First-principles data

* single Sn adatom at a close-packed step of Cu(100): transition-state theory on r2SCAN+rVV10 (remark: this method missed its lab check on barriers) rate per path of hopping on the terrace (25 °C) 15000 s⁻¹, rate per path of hopping on the terrace (100 °C) 650000 s⁻¹, rate per path of hopping on the terrace (250 °C) 4.9e+07 s⁻¹, rate per path of hopping on the terrace (400 °C) 5.4e+08 s⁻¹
* single Ir adatom at a B-type step on Ir(111) with Ge in every other edge site: transition-state theory on r2SCAN+rVV10 (remark: this method missed its lab check on barriers; the adatom is metastable, as it's lower once it enters or rearranges the surface; the added element's arrangement is assumed) rate per path of hopping on the terrace (25 °C) 8.3e+06 s⁻¹
* lone rhodium adatom at an A step on Rh(111) whose edge has zinc in every second site: transition-state theory on PBEsol (remark: the same calculation in r2SCAN+rVV10 missed its lab check on barriers; the added element's arrangement is assumed; the prefactor is assumed, and may be tenfold off) rate per path of hopping on the terrace (25 °C) 1.4e+10 s⁻¹, rate per path of hopping on the terrace (100 °C) 4.7e+10 s⁻¹, rate per path of hopping on the terrace (250 °C) 1.8e+11 s⁻¹
* a single Au adatom at a B step (with a triangular microfacet) of Co(0001): transition-state theory on r2SCAN+rVV10 with RPBE's prefactor (remark: this method missed its lab check on barriers; only a scale, as the barrier is under 3 kT) rate per path of hopping on the terrace (25 °C) 6.3e+10 s⁻¹, rate per path of hopping on the terrace (100 °C) 1.1e+11 s⁻¹, rate per path of hopping on the terrace (250 °C) 2e+11 s⁻¹, rate per path of hopping on the terrace (400 °C) 2.8e+11 s⁻¹
* single Ru adatom at a close-packed step of Au(100): transition-state theory on r2SCAN+rVV10 (remark: this method missed its lab check on barriers; the adatom is metastable, as it's lower once it enters or rearranges the surface) rate per path of hopping on the terrace (25 °C) 2.2e-05 s⁻¹, rate per path of hopping on the terrace (100 °C) 0.064 s⁻¹, rate per path of hopping on the terrace (250 °C) 580 s⁻¹, rate per path of hopping on the terrace (400 °C) 90000 s⁻¹
* single Zn adatom at a close-packed step of Nb(110): transition-state theory on RPBE with PBEsol's prefactor (remark: the same calculation in r2SCAN+rVV10 missed its lab check on barriers; the slab's magnetism may be an artefact) rate per path of hopping on the terrace (25 °C) 2.8e+10 s⁻¹, rate per path of hopping on the terrace (100 °C) 6.2e+10 s⁻¹
* single adatom of Sn at a step of type A (square microfacet) on Pd(111): transition-state theory on PBEsol (remark: the same calculation in r2SCAN+rVV10 missed its lab check on barriers) rate per path of hopping on the terrace (25 °C) 1.6e+10 s⁻¹, rate per path of hopping on the terrace (100 °C) 4.2e+10 s⁻¹
* a single Au adatom at a B step (with a triangular microfacet) of Ag(111): transition-state theory on r2SCAN+rVV10 (remark: this method missed its lab check on barriers; only a scale, as the barrier is under 3 kT) rate per path of hopping on the terrace (25 °C) 7.4e+10 s⁻¹, rate per path of hopping on the terrace (100 °C) 1.3e+11 s⁻¹, rate per path of hopping on the terrace (250 °C) 2.4e+11 s⁻¹, rate per path of hopping on the terrace (400 °C) 3.4e+11 s⁻¹